| Crystal | Symmetry | System | Theory | Result |
|---|---|---|---|---|
| TaW<sub>6</sub>Mo intermetallic | Cmmm | Cr<sub>Mo</sub>, substituted fraction x = 1/4 | DFT (r2SCAN) | substitution energy 0.77 eV |
| ferropseudobrookite (iron dititanate) | - | (001) facet, 20.0 Å thick | DFT (r2SCAN) | electron affinity 3.32 eV |